## Rb2VF2Br4 (I4/mmm), (1 0 1) surface plane, 11.6-Å-thick slab
GGA-PBEsol results
surface energy: 0.06 J/m²

## CoNiCu3 (I4mm), (1 1 0) surface plane, 3.5-Å-thick slab
EAM (force field) results
surface energy: 1.76 J/m²

## Mo6IrPt (Pm-3), neutral iridium-on-platinum antisite (IrPt), supercell size: 32 atoms
r²SCAN results
density of states within about 0.4 eV of the Fermi level: 1.050 states/eV per atom

## MgAg2TiSe4 (I-4), (1 0 0) surface plane, 14.8-Å-thick slab
HISS results
electron affinity: 4.91 eV

## Ba2RhNi2 (R-3m)
r²SCAN results
density of states within about 0.2 eV of the Fermi level: 0.715 states/eV per atom

## ordered PbS0.25Se0.75 (Pmm2), neutral copper in an interstitial position (Cu(i)), supercell size: 32 atoms
HSE results
theoretical widest gap near the Fermi level: 0.484 eV
theoretical gap between filled and empty levels: 0.000 eV

## CoAl2Si2 (C2/m)
PET-OMat-S (machine-learned potential) results
shear modulus (Hill average): 49.51 GPa
Young's modulus (Hill average): 130.5 GPa
Poisson's ratio (Hill average): 0.317
longitudinal speed of sound in a polycrystal: 6.854 km/s
transverse speed of sound in a polycrystal: 3.545 km/s
elastic Debye temperature: 487.3 K

## SiSe2 (P21/c), S substituting for Se (site 3 of 4), 1 in 32
DD-r²SCANH results
theoretical widest gap near the Fermi level: 3.773 eV
theoretical gap between filled and empty levels: 3.773 eV
expt.: undoped SiSe2 (phase not stated): band gap = 2.4 eV

## LaZr2Ir2 (I4/mmm), neutral iridium interstitial (Ir(i)), 25-atom host supercell, chemical potentials taken from the elemental phases
PET-MAD-S 1.6 (machine-learned potential) results
formation energy: -0.76 eV

## Mg5Ni (P-62m), substitutional platinum impurity at the nickel site (PtNi), 1 of 6 replaced
GGA-PBEsol results
substitution energy: -1.96 eV

## Co2Pt3 (I4/mmm), (1 1 0) surface plane, 3.8-Å-thick slab
GGA-PBEsol results
density of states within about 0.2 eV of the Fermi level: 1.478 states/eV per atom
spin polarisation near the Fermi level: -55.22 %
largest spin moment on one atom: 2.080 μB

## ordered GeS0.25Se0.5Te0.25 (Pm)
HSE results
theoretical band gap: 1.27 eV

## LaIrCoO6 (P312), (11-20) surface, 10.1 Å film
r²SCAN results
remark: doubtful
surface energy: 1.26 J/m²

## PbTe2 (I4/mcm), (100) surface, 6.9 Å film
r²SCAN results
remark: doubtful
work function: 4.85 eV

## WNiAl (Cmmm), (0 1 0) surface plane, 14.7-Å-thick slab
GGA-PBEsol results
density of states within about 0.2 eV of the Fermi level: 0.932 states/eV per atom

## CoAuAgSn2 (P3m1), (11-20) surface plane, 6.5-Å-thick slab
r²SCAN results
density of states within about 0.2 eV of the Fermi level: 0.457 states/eV per atom
spin polarisation near the Fermi level: -11.77 %
largest spin moment on one atom: 1.575 μB

## Ti3Fe2Pd (P4/mmm)
GGA-PBEsol results
formation energy: -0.49 eV per atom

## Cs2Ga2As2O (C2/m)
LDA results
remark: doubtful: it includes the strain energy of another functional's geometry
formation energy: -0.92 eV per atom

## ScAsS (P4/nmm), (1 0 0) surface plane, 9.1-Å-thick slab
HISS results
remark: doubtful
work function: 5.29 eV

## Rb2CuTaSe4 (Fddd), (010) surface, 6.9 Å film
HISS results
ionization potential: 5.21 eV

## TaNb2Mo3 (Amm2), (010) surface, 9.6 Å film
HSE results
density of states within about 0.2 eV of the Fermi level: 0.743 states/eV per atom

## CrCo5As (P4/mmm), neutral Cr vacancy, 28-atom cell, from the pure elements
MS0 results
remark: doubtful: it includes the strain energy of another functional's geometry
formation energy: 2.91 eV

## PbMn2Br6 (C2/m), sheet, 1 layer
rVV10 results
ionization potential: 6.21 eV

## Sc4Ir2Rh (R-3m), (10-11) surface plane, 7.6-Å-thick slab
HSE results
density of states within about 0.2 eV of the Fermi level: 0.522 states/eV per atom